{"formula": "Ba3Fe3Ge2NbO14", "sg": "P321", "xc": "r²SCAN+U", "density ρ [g/cm3]": 5.02, "formation energy ΔEcp relative to the most competing phases [meV/atom]": 6}
{"formula": "Hf3NaN4", "sg": "P63/mmc", "xc": "r²SCAN", "density ρ [g/cm3]": 10.32, "cohesive energy Ec [eV per atom]": 6.61, "electronic DOS g(EF) [per eV per atom]": 0.148}
{"formula": "Sc5AsSe4", "sg": "Immm", "xc": "r²SCAN+rVV10", "density ρ [g/cm3]": 5.07, "formation energy ΔEcp relative to the most competing phases [meV/atom]": 19, "cohesive energy Ec [eV per atom]": 5.31, "electronic DOS g(EF) [per eV per atom]": 0.53}
{"formula": "Ga2Cr3VC2", "sg": "P3m1", "xc": "r²SCAN", "density ρ [g/cm3]": 6.70, "formation energy ΔEcp relative to the most competing phases [meV/atom]": 24, "cohesive energy Ec [eV per atom]": 4.72, "electronic DOS g(EF) [per eV per atom]": 0.58}
{"formula": "Sn3Y5", "sg": "P63/mcm", "xc": "r²SCAN+rVV10", "density ρ [g/cm3]": 5.87, "formation energy ΔEcp relative to the most competing phases [meV/atom]": -85, "cohesive energy Ec [eV per atom]": 4.91, "electronic DOS g(EF) [per eV per atom]": 0.51}
{"formula": "Ga2GeTe", "sg": "I-42d", "xc": "rev-vdW-DF2", "density ρ [g/cm3]": 5.19, "formation energy ΔEcp relative to the most competing phases [meV/atom]": -12, "electronic DOS g(EF) [per eV per atom]": 0.00}
{"formula": "Sc5Sb4Se", "sg": "Immm", "xc": "r²SCAN+rVV10", "density ρ [g/cm3]": 5.43, "formation energy ΔEcp relative to the most competing phases [meV/atom]": 9, "cohesive energy Ec [eV per atom]": 4.77, "electronic DOS g(EF) [per eV per atom]": 0.26}
{"formula": "SnHgCu2Se2S2", "sg": "C2", "xc": "r²SCAN+rVV10", "density ρ [g/cm3]": 6.14, "formation energy ΔEcp relative to the most competing phases [meV/atom]": 26, "cohesive energy Ec [eV per atom]": 3.34}
{"formula": "Y2PtGa", "sg": "P21/m", "xc": "r²SCAN", "density ρ [g/cm3]": 8.02, "formation energy ΔEcp relative to the most competing phases [meV/atom]": 28, "cohesive energy Ec [eV per atom]": 5.22, "electronic DOS g(EF) [per eV per atom]": 0.69}
{"formula": "Rb3(O2)2F", "sg": "Immm", "xc": "r²SCAN", "density ρ [g/cm3]": 3.40, "formation energy ΔEcp relative to the most competing phases [meV/atom]": 29, "cohesive energy Ec [eV per atom]": 3.20}
{"formula": "Zn9Pd2Sr", "sg": "I41/amd", "xc": "r²SCAN", "density ρ [g/cm3]": 7.58, "formation energy ΔEcp relative to the most competing phases [meV/atom]": 6, "cohesive energy Ec [eV per atom]": 2.30, "electronic DOS g(EF) [per eV per atom]": 0.49}
{"formula": "Zr8CN7", "sg": "Fm-3m", "case": "spin-paired calculation", "xc": "r²SCAN", "density ρ [g/cm3]": 7.15, "cohesive energy Ec [eV per atom]": 7.26, "electronic DOS g(EF) [per eV per atom]": 0.296}
{"formula": "ZnAl2O4 spinel", "sg": "Fd-3m", "expt.": "density = 4.55 g/cm³ (gahnite, specific gravity of mineral)", "xc": "r²SCAN+rVV10", "density ρ [g/cm3]": 4.65, "formation energy ΔEcp relative to the most competing phases [meV/atom]": -65, "cohesive energy Ec [eV per atom]": 5.88}
{"formula": "HgAg2GeSe4", "sg": "I-4", "xc": "r²SCAN+rVV10", "density ρ [g/cm3]": 6.39, "formation energy ΔEcp relative to the most competing phases [meV/atom]": 16, "cohesive energy Ec [eV per atom]": 2.97}
{"formula": "Rb2SHI", "sg": "P21/m", "xc": "r²SCAN+rVV10", "density ρ [g/cm3]": 3.18, "formation energy ΔEcp relative to the most competing phases [meV/atom]": 13, "cohesive energy Ec [eV per atom]": 2.93}
{"formula": "Co4MgScB4", "sg": "I41/amd", "case": "spin-paired calculation", "xc": "r²SCAN", "density ρ [g/cm3]": 5.87, "cohesive energy Ec [eV per atom]": 5.31, "electronic DOS g(EF) [per eV per atom]": 0.387}
{"formula": "Nb2Te", "sg": "P4/nmm", "xc": "r²SCAN+D4", "density ρ [g/cm3]": 7.96, "formation energy ΔEcp relative to the most competing phases [meV/atom]": 5, "electronic DOS g(EF) [per eV per atom]": 0.75}
{"formula": "Ti5N2", "sg": "C2/c", "xc": "r²SCAN", "density ρ [g/cm3]": 4.83, "formation energy ΔEcp relative to the most competing phases [meV/atom]": 30, "cohesive energy Ec [eV per atom]": 5.93, "electronic DOS g(EF) [per eV per atom]": 0.52}
{"formula": "InAg3F6", "sg": "P21/c", "xc": "r²SCAN", "density ρ [g/cm3]": 6.19, "formation energy ΔEcp relative to the most competing phases [meV/atom]": 13, "cohesive energy Ec [eV per atom]": 3.44}
{"formula": "LaIn3I6", "sg": "P21/c", "xc": "r²SCAN+rVV10", "density ρ [g/cm3]": 4.87, "formation energy ΔEcp relative to the most competing phases [meV/atom]": 54, "cohesive energy Ec [eV per atom]": 3.03}
{"formula": "RuW31", "sg": "Fm-3m", "xc": "r²SCAN", "density ρ [g/cm3]": 18.99, "formation energy ΔEcp relative to the most competing phases [meV/atom]": 30, "cohesive energy Ec [eV per atom]": 7.89, "electronic DOS g(EF) [per eV per atom]": 0.52}
{"formula": "Zr16ScBi15O56", "sg": "R-3m", "xc": "r²SCAN", "density ρ [g/cm3]": 7.37, "formation energy ΔEcp relative to the most competing phases [meV/atom]": 73, "cohesive energy Ec [eV per atom]": 5.90}
{"formula": "AlCsO2", "sg": "Fd-3m", "xc": "r²SCAN", "density ρ [g/cm3]": 4.75, "formation energy ΔEcp relative to the most competing phases [meV/atom]": -161, "cohesive energy Ec [eV per atom]": 5.26}
{"formula": "Mo2N", "sg": "P63/mmc", "expt.": "Mo2N (phase not stated): density = 9.46 g/cm³", "xc": "r²SCAN", "density ρ [g/cm3]": 9.48, "formation energy ΔEcp relative to the most competing phases [meV/atom]": 19, "cohesive energy Ec [eV per atom]": 5.69, "electronic DOS g(EF) [per eV per atom]": 0.80}